Computed values

[r2SCAN+rVV10] Cs₃NbCl₈ (P6₃mc): nearest neighbours (Nb–Cl) = 2.37 Å, nearest neighbours (Cs–Cl) = 3.16 Å